Calculated properties

Compound; Space group; System; Method; Remark; Result
intermetallic Nb₄Ta₃Mo₂; P-3m1; at 4 GPa; HSEsol+SOC; doubtful; density of states within about 0.2 eV of the Fermi energy 0.812 states/eV per atom
strontium hafnium titanium selenide (Sr₂HfTiSe₆); P4mm; -; PET-MAD-S 1.6 (machine-learned potential); -; average volume per atom 27.1 Å^3/atom
Sr₂AgO₂Cl; R-3m; -; SevenNet-l3i5+D3(BJ) (machine-learned potential); -; bulk elastic modulus 56 GPa
sodium bismuth oxide (Na₅BiO₅); C2/m; on the lattice of Ag5BiO5; HSE06 hybrid DFT; -; calculated band gap Eg 2.31 eV